According to DFT (r2SCAN), the (102) tetragonal CuSn₂Zr surface [P4/nmm] has a surface energy of 1.19 J/m2.

According to DFT (r2SCAN), the (001) surface of Y5Si2B8 [P4/mbm] has a surface energy of 1.38 J/m2.

According to DFT (r2SCAN), the (112̄0) rhombohedral O₃Sc₂ surface [R3̄c] has a surface energy of 1.67 J/m2.

At the DFT (r2SCAN) level, the (101̄0) hexagonal HfMn₂ surface [P6₃/mmc] shows a surface energy of 2.07 J/m2.